First-principles data

compound, space group, case, functional, remark, result
CaOF, "C2/m, No. 12", "Cl substitutional on O (ClO), 1 in 8", AM05, -, total magnetic moment per cell 1 μ_B; largest local spin magnetic moment μ_spin 0.598 μ_B
In2Al4N3P3, "P3m1, No. 156", "neutral vacant N site (VN) (site 2 of 3), 48-atom cell", SCAN+rVV10, "doubtful: the moment doesn't fit the electron count, so bands are partly filled on this k-mesh", total magnetic moment per cell 0.778 μ_B; largest local spin magnetic moment μ_spin 0.081 μ_B
Ni3V2O8, Cmce, "Mo substituting for V, 1 in 4", r²SCAN+rVV10, -, total magnetic moment per cell 11 μ_B; largest local spin magnetic moment μ_spin 1.629 μ_B
Li2NbO3, "C2/m, No. 12", "vanadium substitutional on Nb, 1 in 6", optB88-vdW, -, total magnetic moment per cell 2 μ_B; largest local spin magnetic moment μ_spin 1.654 μ_B
Ga4Al2BP7, "R3m, No. 160", "Cd substitutional on Ga (CdGa) (site 4 of 4), 1 in 16", r2SCAN, "doubtful: the moment doesn't fit the electron count, so bands are partly filled on this k-mesh", total magnetic moment per cell 0.556 μ_B; largest local spin magnetic moment μ_spin 0.098 μ_B
BaSn2F5I, "Pmma, No. 51", "O substitutional on F (OF) (site 3 of 3), 1 in 20", GAM, "doubtful: the moment doesn't fit the electron count, so bands are partly filled on this k-mesh", total magnetic moment per cell 0.666 μ_B; largest local spin magnetic moment μ_spin 0.196 μ_B
LiLaC2N4, "P2_1/m, No. 11", "Cd substitutional on Li (CdLi), 1 in 4", HISS, doubtful, total magnetic moment per cell 0.500 μ_B; largest local spin magnetic moment μ_spin 0.069 μ_B
Ba3Zr2TiO9, "P-3m1, No. 164", "Rb substitutional on Ba (RbBa) (site 2 of 2), 1 in 9", HSE06, doubtful, total magnetic moment per cell 0.985 μ_B
antifluorite rubidium oxide, -, "neutral H at an interstitial site (H(i)), 24-atom cell", MS1, doubtful, total magnetic moment per cell 0.922 μ_B
Ca4O3F2, "C2/m, No. 12", "N substitutional on O (NO) (6-fold site), 1 in 9", r2SCAN, -, total magnetic moment per cell 1 μ_B
Ni5GeS2, "I4/mmm, No. 139", "Br substitutional on S (BrS), 1 in 8", LDA, doubtful, total magnetic moment per cell 0.004 μ_B
Ca2AgZn2P3, "P6_3/mmc, No. 194", "neutral P antisite on the Zn site (PZn), 48-atom cell", PBEsol, doubtful, total magnetic moment per cell 0.375 μ_B; largest local spin magnetic moment μ_spin 0.083 μ_B
AuAgF6, "P312, No. 149", "S substitutional on F (SF), 1 in 18", r2SCAN, -, total magnetic moment per cell 1 μ_B; largest local spin magnetic moment μ_spin 0.687 μ_B
thortveitite-type scandium pyrogermanate, "C2/m, No. 12", "Pb substitutional on Sc (PbSc), 1 in 6", r²SCAN+rVV10, -, total magnetic moment per cell 1 μ_B; largest local spin magnetic moment μ_spin 0.200 μ_B
Mg2CuGaSe4, I-42m, "I substituting for Se, 1 in 20", r²SCAN+D3(BJ)-ATM, -, total magnetic moment per cell 0.926 μ_B; largest local spin magnetic moment μ_spin 0.238 μ_B
LaLuNb2O8, "P2, No. 3", "neutral vacant Nb site (VNb) (6-fold site), 24-atom cell", r²SCAN+D3(BJ)-ATM, -, total magnetic moment per cell 5 μ_B; largest local spin magnetic moment μ_spin 1.129 μ_B
Sc4InGa3N8, "P3m1, No. 156", "neutral vacant N site (VN) (site 7 of 8), 48-atom cell", r²SCAN+rVV10, "doubtful: the moment doesn't fit the electron count, so bands are partly filled on this k-mesh", total magnetic moment per cell 0.875 μ_B; largest local spin magnetic moment μ_spin 0.061 μ_B
SiC2N4, "Pn-3m, No. 224", "Mo substitutional on Si (MoSi), 1 in 8", r²SCAN+D3(BJ)-ATM, -, total magnetic moment per cell 2 μ_B; largest local spin magnetic moment μ_spin 0.919 μ_B
Ca6GeO8, "Fm-3m, No. 225", "neutral Li at an interstitial site (Li(i)), 30-atom cell", PBEsol, doubtful, total magnetic moment per cell 0.377 μ_B; largest local spin magnetic moment μ_spin 0.070 μ_B
AgInGeS4, "I-4, No. 82", "Pb substitutional on In (PbIn), 1 in 5", PBEsol, -, total magnetic moment per cell 0.926 μ_B; largest local spin magnetic moment μ_spin 0.117 μ_B
RbGaCr2O8, "C2/m, No. 12", "vanadium substitutional on Cr, 1 in 6", r2SCAN, -, total magnetic moment per cell 1 μ_B; largest local spin magnetic moment μ_spin 0.302 μ_B
As3Ga5InP3, P3m1, "Er-on-In substitution, substituted fraction x = 1/4", HSE06, -, total magnetic moment per cell 3 μ_B; largest local spin magnetic moment μ_spin 3.005 μ_B
NiTa2O6, P42/mnm, "Sc substituting for Ta, 1 in 8", LDA, -, total magnetic moment per cell 6.003 μ_B; largest local spin magnetic moment μ_spin 1.494 μ_B
chalcopyrite ZnSiP2, I-42d, "Rh substituting for Si, 1 in 8", AM05, "doubtful: the moment doesn't fit the electron count, so bands are partly filled on this k-mesh", total magnetic moment per cell 0.767 μ_B; largest local spin magnetic moment μ_spin 0.272 μ_B